{"compound": "BiSb3Se4Te2", "space_group": "Pm", "system": "-1.5% biaxial strain in the (001) plane", "method": "MACE-MPA-0+D3(BJ) (machine-learned potential)", "strain-induced change in total energy [meV atom⁻¹]": 2.496, "mean in-plane stress σ∥ (positive = tensile) [GPa]": -0.947}
{"compound": "GeS", "system": "sheet, -1.2% biaxial strain in its plane", "method": "PBE", "remark": "doubtful: it relaxed to a cell whose proportions differ from the given one's by over 8%", "mh* (harmonic average over directions) [m_0]": 0.318, "strain-induced change in total energy [meV atom⁻¹]": 2.399, "mean in-plane stress (σxx + σyy)/2 (negative in compression) [N/m]": -0.634}
{"compound": "hexagonal MoSSe", "space_group": "P-6m2", "system": "under biaxial strain of +1% in the (0001) plane", "method": "PBE+D3(BJ)", "mean atomic volume [Å³ per atom]": 18.7}
{"compound": "ZrAsBr", "system": "nanosheet, uniaxially strained in-plane by +2.4%, normal to a shortest lattice vector, remaining dimensions unchanged", "method": "GLLB-SC", "theoretical VBM–CBM gap [eV]": 2.79}
{"compound": "orthorhombic AlBN2", "space_group": "Pmma", "method": "rev-vdW-DF2", "E_form [eV atom⁻¹]": -0.92}
{"compound": "trigonal Al3P2As", "space_group": "P3m1", "system": "under biaxial strain of +2.4% in the (0001) plane", "method": "PBE0@PBE", "theoretical VBM–CBM gap [eV]": 2.73}
{"compound": "trigonal InGa3As2Sb2", "space_group": "P3m1", "system": "+2.4% (0001) biaxial strain, out-of-plane dimension fixed", "method": "PBE", "strain-induced change in total energy [meV atom⁻¹]": 10.97, "mean in-plane stress σ∥ (positive = tensile) [GPa]": 2.435}
{"compound": "B2 NiGa", "space_group": "Pm-3m", "method": "LDA", "remark": "without LO-TO splitting", "highest optical phonon frequency at Γ [cm-1]": 214}
{"compound": "rhombohedral ScVC2", "space_group": "R-3m", "system": "under biaxial strain of +2.4% in the (10-10) plane", "method": "PBEsol", "density of electronic states g(E) within roughly 0.2 eV on either side of the Fermi level [states/eV per atom]": 0.233, "mean magnitude of the group velocity on the Fermi surface [10⁵ m/s]": 4.059}
{"compound": "orthorhombic Zr2VRu3Si3", "space_group": "Amm2", "method": "PBE", "maximum first-shell Ru–neighbour separation r_max [angstrom]": 3.040}
{"compound": "orthorhombic ZrGe2SiO8", "space_group": "Cmmm", "method": "PBE", "remark": "doubtful: it includes the strain energy of another functional's geometry", "E_form [eV atom⁻¹]": -2.18}
{"compound": "orthorhombic CrMoO6", "space_group": "Imma", "system": "4.5 GPa", "method": "r2SCAN+rVV10", "theoretical VBM–CBM gap [eV]": 0.00}